Calculated properties

Formula & Symmetry & Theory & Bulk modulus B$_{0}$ [GPa] \\
\hline
InSc$_{2}$YN$_{4}$ & I$\bar{4}$m2 & PET-MAD-S 1.6 (machine-learned potential) & 184 \\